rubidium vanadium chloride Rb$_2$VCl$_5$ (space group Fmm2) | r²SCAN+U+rVV10 | net magnetic moment μ 0.0 μB/atom
cobalt nickel phosphide Co$_6$NiP$_4$ (space group P$\bar{6}$m2) | r²SCAN | net magnetic moment μ 0.0 μB/atom
CoSn4 (space group Ccce) | r²SCAN | net magnetic moment μ 0.0 μB/atom
monoclinic K3UCl7 (space group Cm) | r²SCAN+U | net magnetic moment μ 0.2 μB/atom
sodium manganese selenide NaMn$_2$Se$_3$ (space group P$\bar{3}$m1) | r²SCAN | net magnetic moment μ 0.0 μB/atom
ZnNiP$_2$O$_7$ (space group P$\bar{1}$) | r²SCAN+U | net magnetic moment μ 0.0 μB/atom
Co$_5$SiB$_2$ (space group I4/mcm) | r²SCAN | net magnetic moment μ 0.7 μB/atom
hafnium vanadium oxide HfVO$_4$ (space group C2/m) | r²SCAN+U | net magnetic moment μ 0.2 μB/atom
Hf$_4$Fe$_3$Zn intermetallic (space group P4/mmm) | r²SCAN | net magnetic moment μ 0.1 μB/atom
CuBrCl$_4$ (space group C2/c) | r²SCAN+rVV10 | net magnetic moment μ 0.0 μB/atom
CsFe(HPO$_4$)F$_2$ (space group C222$_1$) | r²SCAN+U | net magnetic moment μ 0.0 μB/atom
Cu$_2$AmO$_2$(PO$_4$)$_2$ (space group C2/m) | r²SCAN | net magnetic moment μ 0.0 μB/atom